DFT results

We ran HSE06 on r²SCAN geometries on an O atom (bonded to 2 In, 1 Ga and 1 Zn; 3.27 Å from the defect) at an O vacancy holding one H (charge +1; as H on metal; the missing O was bonded to 1 In, 1 Ga and 1 Zn; nearest metals In at 1.7 Å, Ga at 2.1 Å, Zn at 2.2 Å, Zn at 2.8 Å and Ga at 3.0 Å) in InGaZnO₄ (amorphous, quench rate = 3 K/ps) (remark: such values missed their lab check; a learned potential made the glass) and found that its C_Q (e²qQ/h) of ¹⁷O is -3.34 MHz.
When an O atom (bonded to 3 Ga; 3.39 Å from the defect) at an O vacancy holding one H (charge +1; as H on metal; the missing O was bonded to 3 Ga; nearest metals Ga at 1.7 Å, Ga at 1.9 Å, Ga at 2.5 Å, Ga at 3.1 Å and Ga at 3.5 Å) in non-crystalline Ga₂O₃ is calculated with LAK on r²SCAN geometries (remark: such values missed their lab check; a learned potential made the glass), the C_Q (e²qQ/h) of ¹⁷O is 5.42 MHz.
We ran r²SCAN+rVV10 on the etch step (*O)3Si(OH) + COF2(g) → (*O)3SiF + COF(OH)(g) (COF2 replacing OH) on hydroxylated α-cristobalite SiO₂(101) with 4.9 single silanols per nm² (1.63 nm² surface cell) (remark: this method missed its lab check on barriers) and found that its ΔE‡ relative to the adsorbed state is 1.14 eV, its transition-state energy vs. reactants at infinite separation is 0.68 eV and its reverse barrier from the adsorbed products is 2.16 eV.
When the Ta-doped (112̄3)[11̄00] symmetric tilt GB in hcp Ru (one impurity atom per 0.83 nm²) is calculated with RPBE (remark: only its sign in r2SCAN was checked against measurements), the Rice-Wang strengthening energy per solute atom (positive = strengthening, negative = embrittling), solute in its most stable site on either fracture surface is 0.29 eV.